Computed values

Crystal	Space group	Theory	Remark	Result
LuTiSi	P4/nmm	r2SCAN	metallic, and in good metals electrons carry most of the heat	electronic thermal conductivity from the Wiedemann–Franz law at 300 K 16 W m⁻¹ K⁻¹; Pugh's ratio B/G 1.60; longitudinal acoustic velocity 5.11 km/s; shear wave velocity 2.98 km/s; average acoustic velocity 3.31 km/s; θ_D 367 K; minimum lattice thermal conductivity 0.85 W m⁻¹ K⁻¹
TbNiGe3	Cmmm, No. 65	r2SCAN	metallic, and in good metals electrons carry most of the heat	electronic thermal conductivity from the Wiedemann–Franz law at 300 K 25 W m⁻¹ K⁻¹; Pugh's ratio B/G 1.53; longitudinal acoustic velocity 4.99 km/s; shear wave velocity 2.95 km/s; average acoustic velocity 3.27 km/s; θ_D 372 K; minimum lattice thermal conductivity 0.89 W m⁻¹ K⁻¹
η-manganese(II) nitride	-	r2SCAN	metallic, and in good metals electrons carry most of the heat	Wiedemann–Franz estimate of the electron thermal conductivity in PBEsol at 300 K 12 W m⁻¹ K⁻¹; Pugh's ratio B/G 1.49; longitudinal acoustic velocity 6.58 km/s; shear wave velocity 3.92 km/s; average acoustic velocity 4.34 km/s; θ_D 589 K; minimum lattice thermal conductivity 1.7 W m⁻¹ K⁻¹
Ti3InGa2	P4/mmm, No. 123	r2SCAN	metallic, and in good metals electrons carry most of the heat	electronic thermal conductivity from the Wiedemann–Franz law at 300 K 45 W m⁻¹ K⁻¹; Pugh's ratio B/G 1.64; longitudinal acoustic velocity 5.71 km/s; shear wave velocity 3.31 km/s; average acoustic velocity 3.67 km/s; θ_D 429 K; minimum lattice thermal conductivity 1.1 W m⁻¹ K⁻¹